DFT results

* Sr₃BaSbBr₅ in Imm2, orthorhombic: DFT (r2SCAN) atomic volume 37.7 Å3/atom
* TaMoCo₆ intermetallic in P4/mmm, tetragonal: r2SCAN+rVV10 formation energy per atom 0.04 eV atom⁻¹
* InB₄PSbAs₃ in P1, triclinic: optB86b-vdW reciprocal of the direction-averaged inverse hole effective mass 0.237 m₀
* CaLaCu in Cmcm: hybrid DFT (HSE06) atomic volume 31.6 Å3/atom
* yttrium indium nitride YInN₂ in I4̄2d, tetragonal: MACE-MPA-0 (machine-learned potential) atomic volume 17.5 Å3/atom
* Al4SnSiTe2 in I-4: DFT (PBEsol) (remark: doubtful) m_e* 0.34 m₀
* hafnium niobium carbide Hf₂NbC₃ in P3̄m1, trigonal, +1.6% uniaxial strain along [0001]: DFT (PBEsol) (remark: without LO-TO splitting) ω_max(Γ) 636 1/cm
* gallium aluminum nitride Ga₃AlN₄ in I4̄2m, tetragonal: DD-RSH-CAM calculated E_g 4.09 eV; vs experiment: Al0.25Ga0.75N (alloy): optical gap = 4.2 eV (film, nanostructure, 10 K, approximate absorption edge, waveguide layer in GaN quantum dot heterostructure, photoluminescence excitation)
* Mg₂Y intermetallic in Fd3̄m, cubic: DFT (r2SCAN) lowest ω_opt(Γ) (< 0 if imaginary) 101.7 1/cm
* scandium rhodium silicide ScRhSi in P6̄2m, hexagonal: MS1 near-Fermi-level density of states (DOS, window half-width ≈ 0.2 eV) 0.318 states/eV per atom
* NiInSn intermetallic in I4/mmm, tetragonal, on the lattice of NiAuSn: DFT (r2SCAN) lowest ω_opt(Γ) (< 0 if imaginary) 79.20 1/cm
* HfSnSiGeO₇ in P1, triclinic, -3.6% uniaxial strain along [001], other dimensions held: DFT (r2SCAN) lowest ω_opt(Γ) (< 0 if imaginary) 75.95 1/cm, average high-frequency dielectric constant 4.012, n_∞ (orientational average) 2.003
* In₃AlPAs₃ in Cm, monoclinic: hybrid DFT (HSE06) atomic volume 21.1 Å3/atom
* zirconium platinum germanide ZrPtGe in F4̄3m, cubic, at 3 GPa: DD-r2SCANH calculated E_g 1.62 eV
* Zn₂Sb₂O₇ in C2/m, monoclinic: DFT (r2SCAN) low-frequency dielectric constant 10.2
* CsVS3 in C2221: PBEsol+DMFT calculated E_g 0.00 eV